DFT results

hydroxylated m-HfO2(-111), OH_t = 2.3 nm⁻² and OH_br = 2.3 nm⁻² (t = terminal, br = bridging), reaction O-Zr(C5H5)(NMe2)2* + H2O → O-Zr(C5H5)(NMe2)(OH)* + HNMe2 (co-reactant's ligand exchange; following O-H* + ZrCp(NMe2)3 → O-Zr(C5H5)(NMe2)2* + HNMe2; the grafted Zr is bonded to two O of the surface), A = 1.31 nm² per surface cell | r2SCAN+rVV10 | transition-state interatomic distance of the H–N bond made in the reaction: 1.44 Å | transition-state interatomic distance of the Zr–O bond made in the reaction: 2.24 Å | TS bond length of the O–H bond that is cleaved: 1.08 Å | TS bond length of the Hf–N bond that is cleaved: 2.33 Å | TS bond length of the Zr–N bond that is cleaved: 2.94 Å | lower bound on the TS imaginary frequency: 287 cm^-1
AlN(10-10) clean surface, reaction N2H4 → NHNH2* + H* (dissociative adsorption), A = 0.93 nm² per surface cell | r2SCAN+rVV10 | transition-state interatomic distance of the H–N bond made in the reaction: 1.43 Å | transition-state interatomic distance of the N–Al bond made in the reaction: 2.01 Å | TS bond length of the H–N bond that is cleaved: 1.24 Å | lower bound on the TS imaginary frequency: 966 cm^-1